Calculated properties

According to PBEsol, the P_Te defect in Ba5Bi2OTe [P4/mmm] (1 in 4) (remark: doubtful) has a ΔE_sub of 1.68 eV. At the HSE06 level, the In_Fe defect in Rb2FeSe2O6 [R-3m] (1 in 4) (remark: doubtful: it includes the strain energy of another functional's geometry) shows a ΔE_sub of 2.74 eV. At the LDA level, the Zn_Cu defect in TaNb4Cu4Si4 [I4/m] (1 in 8) (remark: doubtful: it includes the strain energy of another functional's geometry) shows a ΔE_sub of 0.22 eV. According to WC, Au substituting for Pd in NbRh2Pd [P4/mmm] (1 in 8) (remark: doubtful: it includes the strain energy of another functional's geometry) has a ΔE_sub of 0.46 eV.